Computed values

bare W(110), reaction MoO2Br2 → MoO2Br* + Br* at a full inhibitor layer of bis(dimethylamino)dimethylsilane (bound by SiMe2(NMe2)2 → SiC4H12N* + C2H6N*; 1.3 per nm²), 1.48 nm² cell, gas at 10 Pa | transition-state theory on rev-vdW-DF2//r²SCAN+rVV10 (remark: not checked against measurements; a lower path may exist; from a constrained structure, not a true saddle; other bonds change too; the inhibitors move aside, over an unknown barrier; the top may be a constrained point on the way into the layer; with estimated vibrations) | log10 of net reaction events per site per second at 250 °C, disregarding competing reactions 1.2 | log10 of net reaction events per site per second at 400 °C, disregarding competing reactions 0.7 | log10 of net reaction events per site per second at 550 °C, disregarding competing reactions 0.4
amorphous SiO₂ with 4.1 OH/nm², reaction O-H* + CoCp(CO)2 → O-Co(CO)2* + CpH (CoCp(CO)2 = dicarbonyl(cyclopentadienyl)cobalt) at a full inhibitor layer of acetic acid (bound by AcOH + OH* → C2H3O2* + H2O; 3.4 per nm²), 1.45 nm² of surface per supercell | HSE06-D3(BJ)//r²SCAN+rVV10 (remark: not checked against measurements; one patch of a glass that a learned potential made; the slab has a lower form) | ΔE, separated reactants → adsorbed products 1.72 eV | net reaction energy with reactants and products at infinite separation 1.41 eV
(001)-oriented monoclinic HfO₂ with an aminated surface of 3.8 NH₂ bridges and 3.8 OH bridges per nm², HfCl4 adsorbed on a full inhibitor layer of butanethiol (bound by BuSH + NH2* → C4H9S* + NH3; 3.8 per nm²), 1.06 nm² of surface per supercell | transition-state theory on optB88-vdW//r²SCAN+rVV10 (remark: not checked against measurements; the slab has a lower form; with estimated vibrations) | log10 of the molecular desorption rate constant in s⁻¹ at 150 °C 12.3
Cu (111), bare, reaction Ru(tmm)(CO)3 → Ru(tmm)(CO)2* + CO* (Ru(tmm)(CO)3 = tricarbonyl(trimethylenemethane)ruthenium) at a full inhibitor layer of thiophene (bound by thiophene → C4H3S* + ½ H2; 4.7 per nm²), less one molecule per cell,, A = 1.48 nm², P = 10 Pa | transition-state theory on r²SCAN+rVV10 (remark: not checked against measurements; from a constrained structure, not a true saddle; the inhibitors move aside, over an unknown barrier; with estimated vibrations) | log10 of net reaction events per site per second at 150 °C, disregarding competing reactions -18.8 | log10 of net reaction events per site per second at 250 °C, disregarding competing reactions -15.4 | log10 of net reaction events per site per second at 350 °C, disregarding competing reactions -13.1
amorphous MoO3 with 4.1 OH per nm² (a model of molybdenum's native oxide), reaction O-H* + MoO2Cl2 → O-MoO2Cl* + HCl at a full inhibitor layer of bis(dimethylamino)dimethylsilane (bound by SiMe2(NMe2)2 + H* → SiC4H12N* + C2H7N; 2.0 per nm²), 1.46 nm² cell | rev-vdW-DF2//r²SCAN+rVV10 (remark: not checked against measurements; from a constrained structure, not a true saddle; one patch of a glass that a learned potential made) | E_TS relative to the separated reactants 0.17 eV | activation energy from the adsorbed state 0.79 eV | ΔE_TS, inhibited minus uninhibited surface, each at its best site 0.01 eV
bare TiN(100), bis(ethylcyclopentadienyl)ruthenium adsorbed on a full inhibitor layer of 1,2-ethanedithiol (bound by ethanedithiol → C2H5S2* + ½ H2; 3.4 per nm²), 1.78 nm² cell, gas at 10 Pa | transition-state theory on optB88-vdW//r²SCAN+rVV10 (remark: not checked against measurements; the reference layer relaxed to a lower form; with estimated vibrations) | log10 of the fractional coverage of physisorbed or chemisorbed intact molecules in equilibrium with the gas at 250 °C, not counting reactions -5.0
hydroxylated wurtzite ZnO(0001), with 5.6 bridging OH per nm², MoCl5 adsorbed on a full inhibitor layer of (dimethylamino)trimethylsilane (bound by SiMe3(NMe2) + H* → SiC3H9* + C2H7N; 2.8 per nm²), 1.44 nm² cell, gas at 10 Pa | transition-state theory on rev-vdW-DF2//r²SCAN+rVV10 (remark: not checked against measurements; the polar slab has an unscreened field; with estimated vibrations) | log10 of the fractional coverage of physisorbed or chemisorbed intact molecules in equilibrium with the gas at 400 °C, not counting reactions -10.3
Co (0001), bare, reaction Ru(tmm)(CO)3 → C7H5O3Ru* + H* (by C-H scission; Ru(tmm)(CO)3 = tricarbonyl(trimethylenemethane)ruthenium) at a full inhibitor layer of butanal (bound by butanal → C4H7O* + ½ H2; 6.1 per nm²), A = 1.47 nm², P = 10 Pa | transition-state theory on rev-vdW-DF2//r²SCAN+rVV10 (remark: not checked against measurements; a structure isn't fully relaxed; from a constrained structure, not a true saddle; the inhibitors move aside, over an unknown barrier; with estimated vibrations) | Arrhenius activation energy of the surface reaction starting from the adsorbed state at 250 °C 4.59 eV | log10(k/s⁻¹) from the adsorbed state at 250 °C -31.9 | log10 of the fraction of impinging molecules that react at 250 °C -47.5
bare Ru(0001), reaction Ru(EtCp)2 → C14H17Ru* + H* (by C-H scission; Ru(EtCp)2 = bis(ethylcyclopentadienyl)ruthenium) at a full inhibitor layer of butyl(dimethylamino)dimethylsilane (bound by SiMe2(nBu)(NMe2) → SiC8H20N* + ½ H2; 1.9 per nm²), 1.57 nm² cell, gas at 10 Pa | transition-state theory on optB88-vdW//r²SCAN+rVV10 (remark: not checked against measurements; an unconfirmed saddle; the inhibitors move aside, over an unknown barrier; with estimated vibrations) | Arrhenius activation energy of the surface reaction starting from the adsorbed state at 250 °C 1.03 eV | log10(k/s⁻¹) from the adsorbed state at 250 °C 2.9 | log10 k_r (reverse reaction, k_r in s⁻¹) at 250 °C 7.8 | log10 of the fraction of impinging molecules that react at 250 °C -5.8
bare Mo(110), reaction C3H10NSi* → CH3* + C2H7NSi* at a full inhibitor layer of hexamethyldisilazane (bound by SiMe3(NHSiMe3) → SiC3H10N* + SiC3H9*; 1.3 per nm²), 1.54 nm² cell | r²SCAN+rVV10 (remark: this method missed its lab check on layers' densities and losses) | activation energy 0.85 eV
w-CoO(0001) with a bridging OH density of 5.7 × 10¹⁴ cm⁻² (Co native oxide model), reaction C2H5O* + H2O → EtOH + OH* at a full inhibitor layer of ethanol (bound by EtOH + OH* → C2H5O* + H2O; 5.7 per nm²), 1.40 nm² of surface per supercell | rev-vdW-DF2//r²SCAN+rVV10 (remark: r2SCAN+rVV10 missed its lab check on layers' densities and losses; the reference surface relaxed to a lower form; this method nearly closes the oxide's gap) | E_TS relative to the separated reactants -0.14 eV | ΔE, separated reactants → adsorbed products -0.35 eV | net reaction energy with reactants and products at infinite separation 0.22 eV | byproduct desorption energy, E_des 0.57 eV
disordered RuO2 layer on Ru(0001), with 3.8 OH per nm² (a model of ruthenium's native oxide), carrying the product of O-H* + RuO4 → O-RuO3(OH)*, reaction RuO3(OH)* + H2 → (RuO3(OH)·H2)* (with its H-H bond parted), A = 1.57 nm², P = 10 Pa | transition-state theory on r²SCAN+rVV10 (remark: not checked against measurements; one patch of a glass that a learned potential made; the reference surface relaxed to a lower form; the surface rearranged as it relaxed) | Arrhenius activation energy of the surface reaction starting from the adsorbed state at 250 °C 0.93 eV | log10 of the forward prefactor in s⁻¹ at 250 °C, with the adsorbed state as the initial state 12.5 | log10(k/s⁻¹) from the adsorbed state at 250 °C 3.6 | log10 k_r (reverse reaction, k_r in s⁻¹) at 250 °C -13.2 | log10 of the fraction of impinging molecules that react at 250 °C -11.0
Cu2O(100) with 5.6 bridging OH per nm² (a model of copper's native oxide), carrying the product of CoCp(CO)2 → C7H4CoO2* + H* (by C-H scission), H2 adsorbed, 1.43 nm² cell | transition-state theory on optB88-vdW//r²SCAN+rVV10 (remark: not checked against measurements; the precursor's own reaction is doubtful) | log10 of the molecular desorption rate constant in s⁻¹ at 150 °C 12.8 | log10 of the molecular desorption rate constant in s⁻¹ at 250 °C 12.9 | log10 of the molecular desorption rate constant in s⁻¹ at 350 °C 13.0 | log10 of the molecular desorption rate constant in s⁻¹ at 450 °C 13.0
amorphous Al₂O₃ with 7.2 OH/nm², H2 adsorbed on a full inhibitor layer of butanoic acid (bound by nPrCOOH + OH* → C4H7O2* + H2O; 4.5 per nm²), 1.11 nm² of surface per supercell | r²SCAN+rVV10 (remark: this method missed its lab check on layers' densities and losses; one patch of a glass that a learned potential made; the reference surface relaxed to a lower form; the slab has a lower form) | molecular E_ads, negative for exothermic adsorption -0.09 eV
hydroxylated hexagonal La2O3(0001), with 10.0 OH per nm², reaction Ru(tmm)(CO)3 → Ru(tmm)(CO)2* + CO (Ru(tmm)(CO)3 = tricarbonyl(trimethylenemethane)ruthenium) at a full inhibitor layer of aniline (bound by aniline + OH* → C6H6N* + H2O; 3.3 per nm²), 1.20 nm² cell, gas at 10 Pa | transition-state theory on HSE06-D3(BJ)//r²SCAN+rVV10 (remark: not checked against measurements; from a constrained structure, not a true saddle; the slab has a lower form; the surface has many forms, and lower ones may exist; with estimated vibrations) | log10(k/s⁻¹) from the adsorbed state at 250 °C -23.7